First-principles data

TiBr2 (P-3m1)
functional: r2SCAN+D4
site-resolved spin magnetic moment of Ti: 1.52 Bohr magnetons

Ni1 Sb1 Ti1 (F-43m)
functional: HSE06 hybrid DFT
site-resolved spin magnetic moment of Ti: 0.76 Bohr magnetons

B2 TiCo (Pm-3m)
functional: DFT (PBE)
site-resolved spin magnetic moment of Ti: 0.04 Bohr magnetons
site-resolved spin magnetic moment of Co: 0.98 Bohr magnetons

Ti2Ga (P63/mmc)
functional: revPBE
site-resolved spin magnetic moment of Ti: 0.00 Bohr magnetons

Co1 Sn1 Ti1 (F-43m)
functional: HSE06+D3
site-resolved spin magnetic moment of Ti: 0.00 Bohr magnetons
site-resolved spin magnetic moment of Co: 1.34 Bohr magnetons

In1 Pd2 Ti1 (Fm-3m)
functional: revPBE+D3
site-resolved spin magnetic moment of Ti: 0.00 Bohr magnetons